## InSb (F-43m) with Bi replacing 3.12% of the Sb atoms (4.5×10²⁰ cm⁻³), regular array of uncharged dopant atoms, r2SCAN+rVV10-optimized cell of the undoped host, spin-orbit effects omitted
HSE06 on r2SCAN geometries results
remark: not checked against measurements
band velocity relative to the undoped band's (corrected for the array's band folding, conduction band, at the level that one electron per dopant would reach): 1.01
spectral weight kept by the unfolded band (conduction band, at the level that one electron per dopant would reach): 99 %
share of the band on Bi (conduction band, at the level that one electron per dopant would reach): 1.6 %
share of the band on the replaced atom before doping (conduction band, at the level that one electron per dopant would reach): 1.5 %

## diamond (Fd-3m) with Sn on 3.12% of the C sites (5.5×10²¹ cm⁻³), periodic array of neutral dopants, at the undoped r2SCAN lattice, no spin-orbit coupling
r2SCAN meta-GGA results
remark: not checked against measurements
band velocity relative to the undoped band's (corrected for the array's band folding, conduction band, at the level that one electron per dopant would reach): 0.93
spectral weight kept by the unfolded band (conduction band, at the level that one electron per dopant would reach): 78 %
share of the band on Sn (conduction band, at the level that one electron per dopant would reach): 7.8 %
share of the band on the replaced atom before doping (conduction band, at the level that one electron per dopant would reach): 3.1 %

## bulk InP (F-43m) in which B substitutes for 6.25% of the In (N_B = 1.2×10²¹ cm⁻³), regular array of uncharged dopant atoms, r2SCAN+rVV10-optimized cell of the undoped host, spin-orbit effects omitted
LAK on r2SCAN geometries results
remark: not checked against measurements
band velocity relative to the undoped band's (corrected for the array's band folding, conduction band, at the level that one electron per dopant would reach): 0.92
spectral weight kept by the unfolded band (conduction band, at the level that one electron per dopant would reach): 63 %
share of the band on B (conduction band, at the level that one electron per dopant would reach): 6.4 %
share of the band on the replaced atom before doping (conduction band, at the level that one electron per dopant would reach): 3.6 %

## InN (P63mc) with Te on 2.78% of the N sites (8.9×10²⁰ cm⁻³), periodic array of neutral dopants, at the undoped r2SCAN lattice, no spin-orbit coupling
HSE06 on r2SCAN geometries results
remark: not checked against measurements
band velocity relative to the undoped band's (corrected for the array's band folding, at the Fermi surface): 1.01
spectral weight kept by the unfolded band (at the Fermi surface): 94 %
share of the band on Te (at the Fermi surface): 1.4 %
share of the band on the replaced atom before doping (at the Fermi surface): 1.7 %

## hexagonal GaN (P63mc) with Hf substituting for 6.25% of the Ga atoms (2.7×10²¹ cm⁻³), neutral dopants arranged periodically, fixed undoped r2SCAN cell, without spin-orbit interaction
TASK on r2SCAN geometries results
remark: not checked against measurements; the mass is rough, as the band is strongly mixed
band velocity relative to the undoped band's (corrected for the array's band folding, at the Fermi surface): 0.88

## Pmc21 MgZnO₂ doped with 1.3×10^21 cm^-3 Hf on Mg sites (6.25% substitution), ordered alloy supercell, periodic charge-neutral doping, pristine r2SCAN lattice constants, SOC not included
LAK on r2SCAN geometries results
remark: not checked against measurements
band velocity relative to the undoped band's (corrected for the array's band folding, at the Fermi surface): 0.99
spectral weight kept by the unfolded band (at the Fermi surface): 91 %
share of the band on Hf (at the Fermi surface): 3.0 %
share of the band on the replaced atom before doping (at the Fermi surface): 0.6 %

## AlP (F-43m) with Mg replacing 1.56% of the Al atoms (3.8×10²⁰ cm⁻³), neutral dopants arranged periodically, fixed undoped r2SCAN cell, without spin-orbit interaction
r2SCAN meta-GGA results
remark: not checked against measurements
band velocity relative to the undoped band's (corrected for the array's band folding, at the Fermi surface): 0.85
spectral weight kept by the unfolded band (at the Fermi surface): 76 %
share of the band on Mg (at the Fermi surface): 1.1 %
share of the band on the replaced atom before doping (at the Fermi surface): 0.3 %

## Ge_Zn-doped Zn₂SnO₄ (P₄₁₂₂) at 6.25% site fraction, 1.5×10²¹ Ge/cm³, r2SCAN cell dimensions of the dopant-free crystal, periodic neutral dopants on 4-coordinate sites with O ligands, local point group 2, spin-orbit effects excluded
HSE06 on r2SCAN geometries results
remark: not checked against measurements; another form is close in energy, and other methods may prefer it
band velocity relative to the undoped band's (corrected for the array's band folding, conduction band, at the level that one electron per dopant would reach): 0.89
spectral weight kept by the unfolded band (conduction band, at the level that one electron per dopant would reach): 79 %
share of the band on Ge (conduction band, at the level that one electron per dopant would reach): 3.6 %
share of the band on the replaced atom before doping (conduction band, at the level that one electron per dopant would reach): 1.9 %

## InAlP₂ (space group P-4m2) in which Mg replaces 6.25% of the Al atoms (6.8×10²⁰ cm⁻³), ordered alloy supercell, periodic charge-neutral doping, pristine r2SCAN lattice constants, SOC not included
HSE06 on r2SCAN geometries results
remark: not checked against measurements
band velocity relative to the undoped band's (corrected for the array's band folding, at the Fermi surface): 1
spectral weight kept by the unfolded band (at the Fermi surface): 94 %
share of the band on Mg (at the Fermi surface): 0.4 %
share of the band on the replaced atom before doping (at the Fermi surface): 0.4 %

## bulk InP (F-43m) in which As substitutes for 6.25% of the P (N_As = 1.2×10²¹ cm⁻³), regular array of uncharged dopant atoms, r2SCAN+rVV10-optimized cell of the undoped host, spin-orbit effects omitted
LAK on r2SCAN geometries results
remark: not checked against measurements
band velocity relative to the undoped band's (corrected for the array's band folding, conduction band, at the level that one electron per dopant would reach): 1.01
spectral weight kept by the unfolded band (conduction band, at the level that one electron per dopant would reach): 99 %
share of the band on As (conduction band, at the level that one electron per dopant would reach): 2.2 %
share of the band on the replaced atom before doping (conduction band, at the level that one electron per dopant would reach): 2.6 %

## InAs (F-43m) with Sb replacing 3.12% of the As atoms (5.6×10²⁰ cm⁻³), regular array of uncharged dopant atoms, r2SCAN+rVV10-optimized cell of the undoped host, spin-orbit effects omitted
TASK on r2SCAN geometries results
remark: not checked against measurements
band velocity relative to the undoped band's (corrected for the array's band folding, conduction band, at the level that one electron per dopant would reach): 1
spectral weight kept by the unfolded band (conduction band, at the level that one electron per dopant would reach): 97 %
share of the band on Sb (conduction band, at the level that one electron per dopant would reach): 1.4 %
share of the band on the replaced atom before doping (conduction band, at the level that one electron per dopant would reach): 1.3 %

## AlP (F-43m) with Te on 1.56% of the P sites (3.8×10²⁰ cm⁻³), periodic array of neutral dopants, at the undoped r2SCAN lattice, no spin-orbit coupling
TASK on r2SCAN geometries results
remark: not checked against measurements
band velocity relative to the undoped band's (corrected for the array's band folding, at the Fermi surface): 1.02
spectral weight kept by the unfolded band (at the Fermi surface): 90 %
share of the band on Te (at the Fermi surface): 1.8 %
share of the band on the replaced atom before doping (at the Fermi surface): 0.8 %

## wurtzite-phase CdSe (P6_3mc) with an Ga concentration of 4.9×10²⁰ cm⁻³ (2.78% of the Cd sites), regular array of uncharged dopant atoms, r2SCAN+rVV10-optimized cell of the undoped host, spin-orbit effects omitted
HSE06 on r2SCAN geometries results
remark: not checked against measurements
band velocity relative to the undoped band's (corrected for the array's band folding, at the Fermi surface): 0.98
spectral weight kept by the unfolded band (at the Fermi surface): 83 %
share of the band on Ga (at the Fermi surface): 8.8 %
share of the band on the replaced atom before doping (at the Fermi surface): 1.3 %

## InAs (F-43m) with Sn replacing 3.12% of the As atoms (5.6×10²⁰ cm⁻³), regular array of uncharged dopant atoms, r2SCAN+rVV10-optimized cell of the undoped host, spin-orbit effects omitted
LAK on r2SCAN geometries results
remark: not checked against measurements; the mass is rough, as the band is strongly mixed
band velocity relative to the undoped band's (corrected for the array's band folding, at the Fermi surface): 1

## InGaZnO₄:Br (R3m, 2.78% substitution on the O site, [Br] = 1.4×10²¹ cm⁻³), Ga and Zn in separate layers, periodic neutral dopants, site beside 1 Ga and 3 Zn, undoped r2SCAN lattice, site symmetry m, no SOC
TASK on r2SCAN geometries results
remark: not checked against measurements
band velocity relative to the undoped band's (corrected for the array's band folding, at the Fermi surface): 1.01
spectral weight kept by the unfolded band (at the Fermi surface): 96 %
share of the band on Br (at the Fermi surface): 1.0 %
share of the band on the replaced atom before doping (at the Fermi surface): 1.1 %

## GaAs (F-43m) with Ca replacing 3.12% of the Ga atoms (6.9×10²⁰ cm⁻³), neutral dopants arranged periodically, fixed undoped r2SCAN cell, without spin-orbit interaction
HSE06 on r2SCAN geometries results
remark: not checked against measurements
band velocity relative to the undoped band's (corrected for the array's band folding, at the Fermi surface): 0.77
spectral weight kept by the unfolded band (at the Fermi surface): 73 %
share of the band on Ca (at the Fermi surface): 3.4 %
share of the band on the replaced atom before doping (at the Fermi surface): 0.9 %